First-principles data

- CdPd₇Se₁₆O₄₀ (space group P1̄): HSE06+D3 ΔE_f -0.7 eV/atom